Computed values

r2SCAN+rVV10 run on monoclinic (P21/c) Hf0.5Zr0.5O2 with Ga on 3.12% of cation sites and F on 1.56% of anion sites, zero external stress, random alloy modelled by one Zr16Hf15GaO63F SQS finished: CN_eff(O) = 3.4, mean interatomic distance from O to its bonded neighbors = 2.128 Å, CN_eff(F) = 2.9, mean interatomic distance from F to its bonded neighbors = 2.231 Å
optB88-vdW//rev-vdW-DF2 run on the reaction CpH* → (Cp)* + H* on Rh(111) (remark: not checked against measurements) finished: energy of reaction with all species adsorbed separately = -0.55 eV